| crystal | case | method | remark | quadrupolar coupling constant of ⁹¹Zr [MHz] |
|---|---|---|---|---|
| baddeleyite (ZrO₂) | Sc–N complex (Sc_Zr–N_O), charge -1, spin 1/2, on the O site with 4 Zr at a mean 2.21 Å, about C1 symmetry, nucleus: Zr with 6 O at 2.09 to 2.25 Å and 1 N at 2.21 Å, 2.21 Å from the atom with the most spin | r2SCAN on HSE06 geometries | this charge is never the stable one; the sign means little, as η is near 1 | -24.7 |